First-principles data

We ran PET-MAD-S 1.6 (machine-learned potential) on La₄PSe₃ (I4/mmm) (+2.25% biaxial strain parallel to (001)) and found that its strain energy is 15.33 meV/atom and its average of the two in-plane principal stresses (tension taken as positive) is 3.649 GPa.

When SnGe5 (P21/m) (+1% biaxial strain in the (001) plane) is calculated with GFN1-xTB (tight binding), the strain energy is 1.791 meV/atom and the average of the two in-plane principal stresses (tension taken as positive) is 1.128 GPa.

When Ti₅Co₆Cu (Immm) (-3% axial strain in the [001] direction) is calculated with EAM (force field) (remark: doubtful: it relaxed to a cell whose proportions differ from the given one's by over 8%), the strain energy is 2.329 meV/atom and the axial stress under uniaxial loading (tensile positive) is -1.769 GPa.

When ordered Rb₂Al₂.₅In₀.₅ (Imm2) (+2% biaxial strain parallel to (001)) is calculated with MACE-MPA-0 (machine-learned potential), the strain energy is 3.069 meV/atom and the average of the two in-plane principal stresses (tension taken as positive) is 0.705 GPa.